Simulation summary

nickel iron iridium oxide (NiFe2IrO6) [P-1, no. 2] by PBE+U → average volume per atom 10 Å³ per atom